cubic FeLu2S4 (Fd-3m, No. 227) | r2SCAN | mean Bader charge (Lu) 1.98 e | mean Bader charge (Fe) 1.17 e | mean Bader charge (S) -1.28 e